Calculated properties

Within r2SCAN+rVV10, amorphous tantalum hafnium aluminum oxide (Hf/(Ta+Hf+Al) = 0.28, Al/(Ta+Hf+Al) = 0.22) (remark: a learned potential made the glass) is found to have a harmonic lattice specific heat CV at 500 K of 0.378 kJ/(kg K) and a harmonic lattice specific heat CV at 600 K of 0.393 kJ/(kg K). Ga on the Sc site (Ga_Sc) in amorphous Sc₂O₃ (mean value for the sites sampled) was studied in HSE06 (remark: this method missed its lab check; a learned potential made the glass), where its Et − EV, vertical transition +1 → 0 equals 2.24 eV, its vertical trap depth below the conduction band edge for q = +1 → 0 equals 3.24 eV, its Et − EV, vertical transition -1 → 0 equals 3.22 eV, its vertical trap depth below the conduction band edge for q = -1 → 0 equals 2.30 eV, its Et − EV, vertical transition -2 → -1 equals 2.37 eV and its vertical trap depth below the conduction band edge for q = -2 → -1 equals 3.12 eV.